HSE06 gives tetragonal Ag3BiTe4 [#139] a min. optical phonon freq. at Γ (imag. as negative) of 26.68 1/cm.
r2SCAN+D3(BJ)-ATM predicts that trigonal AlBiCsH [#156] has a min. optical phonon freq. at Γ (imag. as negative) of 59.50 1/cm.
LDA gives tetragonal GaMgPd2 [#123] a min. optical phonon freq. at Γ (imag. as negative) of 118.5 1/cm.
HSE06 predicts that monoclinic CoV [#11] has a min. optical phonon freq. at Γ (imag. as negative) of 147.3 1/cm.